Calculated properties

Sc2CoCuGa4 (Amm2) | r²SCAN | field gradient Vzz (Co) 3.86 ×10²¹ V/m² | field gradient's asymmetry (Co) 0.28 | quadrupole coupling size (Co) 39.2 MHz | highest NQR line (Co) 8.32 MHz | field gradient Vzz (Cu) 2.95 ×10²¹ V/m² | field gradient's asymmetry (Cu) 0.37
La2PdZn3 (Fmmm) | r²SCAN | field gradient Vzz (Pd) 12.7 ×10²¹ V/m² | field gradient's asymmetry (Pd) 0.02 | quadrupole coupling size (Pd) 202 MHz | highest NQR line (Pd) 60.7 MHz
MgCoCr4O8 (I-4m2) | r2SCAN+U | field gradient Vzz (Mg) 0.197 ×10²¹ V/m² | field gradient's asymmetry (Mg) 0.33 | quadrupole coupling size (Mg) 0.947 MHz | highest NQR line (Mg) 0.278 MHz | field gradient Vzz (Co) 0.45 ×10²¹ V/m² | field gradient's asymmetry (Co) 0.19
RbTiVBr6 (C2/c) | r2SCAN+U+rVV10 | field gradient Vzz (Rb) -2.93 ×10²¹ V/m² | field gradient's asymmetry (Rb) 0.15 | quadrupole coupling size (Rb) 9.46 MHz | highest NQR line (Rb) 4.75 MHz | field gradient Vzz (Ti) 8.70 ×10²¹ V/m² | field gradient's asymmetry (Ti) 0.23